A V_Zn^× center in Y4ZnN3 [P6_3/mmc, No. 194] (simulation box of 48 atoms) was studied in GGA-PBEsol, where its density of states within about 0.4 eV of the Fermi level equals 0.435 states/eV per atom.